## product complex of the gas-phase ligand exchange Ni(dmap)2 + Si2H6 → NiH(dmap) + CH3N(CH3)CH2CH(CH3)OSiH2SiH3, singlet; dmap: 1-dimethylamino-2-propoxide
ωB97X-D3(BJ) results
nickel–nitrogen distance for the bond that the reaction cleaves: 1.98 Å
Mayer bond index of the Ni-N bond that the reaction cleaves: 0.44
silicon–hydrogen distance for the bond that the reaction cleaves: 3.40 Å
Mayer bond index of the Si-H bond that the reaction cleaves: 0.00
Ni-H bond distance (bond that forms during the reaction): 1.49 Å
Mayer bond order of the Ni–H bond formed in the reaction: 0.97